DFT results

Calculations on Fe2HfAl (Fm-3m, no. 225) with r2SCAN meta-GGA yield a largest site-resolved magnetic moment of 2.21 Bohr magnetons, a saturation magnetic polarisation J_s of 0.00 T, a magnitude of the spin polarization at the Fermi level of 0.00 % and a lowest energy among non-FM spin configurations, referenced to FM of -39 meV per magnetic atom. Calculations on CdNi12O6(OH)10F4 (C2/m, no. 12) with r2SCAN+U (remark: the magnetic order is undecided) yield a magnetic moment per atom of 0.2 μB per atom. With r2SCAN meta-GGA, we obtain for Sr2ZrTiN4 (P4/nmm) an E_f of -1.6 eV atom⁻¹. Calculations on CrRhCl6 (R3, no. 146) with r2SCAN+U+rVV10 yield a largest site-resolved magnetic moment of 2.73 Bohr magnetons, a saturation magnetic polarisation J_s of 0.20 T and a lowest energy among non-FM spin configurations, referenced to FM of 0.5 meV per magnetic atom. With r2SCAN+U, we obtain for the (10-17) surface of tungsten sesquioxide (W2O3) (R-3c, no. 167) (remark: may be polar) a surface formation energy of 1.9 J m⁻². With r2SCAN meta-GGA, we obtain for a NaZr3O2N2(0001) slab (R-3m, no. 166) an E_vac − E_F of 2.9 eV. With r2SCAN meta-GGA, we obtain for Tl2NbV5O16 (P-1, no. 2) (remark: with most of the surface rearranged) an elongation of the equilibrium crystal habit of 1.21 and an equilibrium morphology flatness of 1.1. With r2SCAN+rVV10, we obtain for caesium auride (CsAu) (Fm-3m, no. 225) a magnetic moment per atom of 0.0 μB per atom. With r2SCAN meta-GGA, we obtain for Mn2Co8Pt10B (R-3m, no. 166) a magnetic moment per atom of 1.3 μB per atom. Calculations on Sc3Al2N2 (I4/mmm, no. 139) with r2SCAN meta-GGA yield a volume of 14 Å³ per atom. Calculations on Mg8Be8PbSn15P32 (P1, no. 1) with r2SCANh yield a calculated fundamental gap including spin–orbit effects of 1.43 eV, a density of 3.78 g/cm^3 and an E_compound − E_competing phases of 53 meV atom⁻¹. Calculations on Pb3O2(OH)2 (R3c, no. 161) with HSE06 hybrid DFT yield a calculated band gap of 3.0 eV. With r2SCAN meta-GGA, we obtain for TiIr15 (Im-3m, no. 229) (nonmagnetic calculation) a volume of 14 Å³ per atom. Calculations on Zn2Be4SeS5 (P1, no. 1) with HSE06 hybrid DFT yield a calculated band gap of 3.9 eV. With r2SCAN+rVV10, we obtain for Bi2O2(SO3) (P1) an E_f of -1.4 eV atom⁻¹. Calculations on a Li3BiMg2O6(131) slab (C2/m, no. 12) with r2SCAN+rVV10 yield a surface formation energy of 1.1 J m⁻².